Calculated properties

Calculations on 2H-Ag (+1% [0001] uniaxial strain) with SCC-DFTB (tight binding) (remark: without LO-TO splitting) yield a highest optical phonon frequency at Γ of 106 cm-1.
Calculations on LuSr₂VO₆ (space group P4/mmm, #123) with DFT-PBE yield a cell volume per atom of 13.6 Å^3/atom.
With DFT-PBEsol, we obtain for LiBiHfSnO₆ (space group F-43m, #216) (under 9 GPa pressure) a cell volume per atom of 12.5 Å^3/atom.
With DFT-PBEsol, we obtain for MoAl (space group Cmmm, #65) a cell volume per atom of 15.0 Å^3/atom.
Calculations on GeSi₂N₄ (space group Pm, #6) ((001) plane strained biaxially by -2%) with PET-OMat-S (machine-learned potential) yield a total energy per atom referenced to zero strain of 11.94 meV per atom and a mean biaxial stress (tension positive) of -8.694 GPa.
Calculations on In3GaO6 (space group R3) with DFT-PBE yield a cell volume per atom of 12.4 Å^3/atom.
Calculations on Mo₂Al (space group I4/mmm, #139) with PET-OMat-S (machine-learned potential) yield an E_f of -0.16 eV atom⁻¹.
With PET-OMat-S (machine-learned potential), we obtain for HfV₂O₆ (space group C2, #5) a cell volume per atom of 20.2 Å^3/atom.
Calculations on Sn₇C (space group P-43m, #215) with DFT-PBE yield an electronic DOS in a window of about ±0.2 eV centered on the Fermi energy of 0.373 states/eV per atom.
Calculations on YGaSb₂ (space group C222₁, #20) with DFT-PBEsol (remark: doubtful) yield an electronic DOS in a window of about ±0.2 eV centered on the Fermi energy of 0.211 states/eV per atom.
Calculations on SrSnBi₂ (space group I4/mmm, #139) (+1.6% axial strain along [110] at fixed cross-section) with DFT-PBEsol yield an electronic DOS in a window of about ±0.2 eV centered on the Fermi energy of 0.596 states/eV per atom, a total energy per atom referenced to zero strain of 1.451 meV per atom and an applied uniaxial stress (σ > 0 for tension) of 1.041 GPa.
With MACE-MPA-0+D3(BJ) (machine-learned potential), we obtain for CdZn2S2Se (space group P3m1) (+1.2% biaxial strain in the (0001) plane) a total energy per atom referenced to zero strain of 2.072 meV per atom and a mean biaxial stress (tension positive) of 1.228 GPa.
With PET-OMAD-S (machine-learned potential), we obtain for Ag₃Bi₃AuSb (space group Pmm2, #25) a cell volume per atom of 24.3 Å^3/atom.
Calculations on Cs₂AgGaF₆ (space group Fm-3m, #225) with GW (G0W0@PBE) yield a computed bandgap energy of 5.64 eV.
Calculations on Hf₂CS MAX phase (space group P6₃/mmc, #194) with DFT-PBEsol yield an electronic DOS in a window of about ±0.2 eV centered on the Fermi energy of 0.154 states/eV per atom.
Calculations on Cd4HgS5 (space group Imm2) with PET-MAD-S 1.6+D3(BJ) (machine-learned potential) (remark: without LO-TO splitting) yield a highest optical phonon frequency at Γ of 292 cm-1.
With PET-OMat-S (machine-learned potential), we obtain for bcc Fe (space group Im-3m) (+1.2% uniaxial strain along [001]) a total energy per atom referenced to zero strain of 0.726 meV per atom and an applied uniaxial stress (σ > 0 for tension) of 1.717 GPa.
With DFT (LDA), we obtain for LaY (space group P-6m2, #187) ((0001) plane strained biaxially by +1.2%) an electronic DOS in a window of about ±0.2 eV centered on the Fermi energy of 1.750 states/eV per atom, an average Fermi velocity of 2.889 10⁵ m/s, a total energy per atom referenced to zero strain of 2.002 meV per atom and a mean biaxial stress (tension positive) of 0.804 GPa.
Calculations on HfCo₂PdSi₄ (space group Pm, #6) with DFT-r2SCAN yield a cell volume per atom of 13.6 Å^3/atom.
Calculations on HfTaNb2N4 (space group P2/m) (at 10 GPa) with PET-OMat-S (machine-learned potential) yield a cell volume per atom of 10.8 Å^3/atom.
Calculations on FeSe (space group P6₃/mmc, #194) (-1.5% [1-100] uniaxial strain) with DFT-PBEsol yield an electronic DOS in a window of about ±0.2 eV centered on the Fermi energy of 1.046 states/eV per atom, an average Fermi velocity of 2.677 10⁵ m/s, a degree of spin polarisation around E_F of -36.76 %, a maximum local spin moment of 1.725 μB, a total energy per atom referenced to zero strain of 1.113 meV per atom and an applied uniaxial stress (σ > 0 for tension) of -1.632 GPa.
With DFT-PBE, we obtain for LaYRh₆Sn₄ (space group P6/mmm, #191) (remark: doubtful) an electronic DOS in a window of about ±0.4 eV centered on the Fermi energy of 0.379 states/eV per atom.
With DFT-PBE, we obtain for Zn₃V₂O₈ (space group Cmce, #64) ((100) plane strained biaxially by +2.4%) a total energy per atom referenced to zero strain of 7.681 meV per atom and a mean biaxial stress (tension positive) of 4.583 GPa.
Calculations on LiFe₂Ni₃O₈ (space group R3m, #160) with PBE+U yield a maximum local spin moment of 4.190 μB.
With optB88-vdW, we obtain for PtCu₆ (space group R-3m, #166) ((0001) plane strained biaxially by -1%) an electronic DOS in a window of about ±0.2 eV centered on the Fermi energy of 0.315 states/eV per atom.
With DFT (LDA), we obtain for Ge₃Ga₂Se₆ (space group R3m, #160) an electronic DOS in a window of about ±0.4 eV centered on the Fermi energy of 0.231 states/eV per atom.
With PET-OMat-S (machine-learned potential), we obtain for VNbS4 (space group Cmmm) (at 2 GPa) a cell volume per atom of 18.9 Å^3/atom.
Calculations on Sc₆GaN₇ (space group Immm, #71) ((100) plane strained biaxially by +1%) with DFT-PBEsol yield a largest N–ligand distance in the first coordination shell of 2.256 Å and an out-of-plane strain ε_⊥ for the (100) orientation of -0.449 %.
With DFT-PBE, we obtain for LaNiSi₂ (space group Cmcm, #63) an electronic DOS in a window of about ±0.2 eV centered on the Fermi energy of 0.446 states/eV per atom.
Calculations on LiMoN₂ (space group R-3m, #166) (at the lattice parameters of LiMoO₂) with DFT-PBEsol yield an electronic DOS in a window of about ±0.2 eV centered on the Fermi energy of 0.375 states/eV per atom and an average Fermi velocity of 4.299 10⁵ m/s.
Calculations on Ag2MgGeS4 (space group Ama2) with mBJ yield an effective mass of electrons of 0.32 m_e.
Calculations on In₂Hf₂O₇ (space group C2/m, #12) ([010], [100] shear strain component = +1.5%) with DFT-PBE (remark: doubtful: the cell may not be fully relaxed) yield an effective mass of electrons of 0.48 m_e.